{"formula": "CH₃N(CH₂)CHC(CH₂)O_ads on copper (111)", "xc": "rev-vdW-DF2", "minimum adsorbate–surface C–Cu distance [Å]": 2.08, "minimum adsorbate–surface O–Cu distance [Å]": 2.02, "longest carbon-carbon bond length in the adsorbate [Å]": 1.46, "d(C–O) in the adsorbate [Å]": 1.30, "longest C-N bond length in the adsorbate [Å]": 1.45}